When Re_Hf in monoclinic hafnium(IV) oxide (spin state with total moment 1 μB for defect charge -4 and 0 μB for defect charge -5) is calculated with HSE (remark: an unsure charge correction; such energies were too low in their lab check), the vertical photoionization energy (electron release from charge -5) is 1.42 eV.

When Ru_Zr in baddeleyite (zirconium(IV) oxide) (spin state with total moment 1 μB for defect charge -3 and 0 μB for defect charge -4, metastable form of the defect at charge -3) is calculated with HSE (remark: one charge is never the lowest (negative U); a lower electronic state was found; such energies were too low in their lab check), the vertical photoionization energy (electron release from charge -4) is 2.30 eV.

When S on Si's site next to interstitial H in diamond cubic Si (Fd-3m) (net spin 0 μB at charge +1 and 1 μB at charge 0) is calculated with HSE (remark: depends on the cell's size; such energies were too low in their lab check), the vertical photoionization energy (electron release from charge 0) is 0.07 eV, the vertical emission energy if radiative (hole capture at charge 0) is 1.07 eV and the vertical photoionization energy (hole release from charge +1) is 1.13 eV.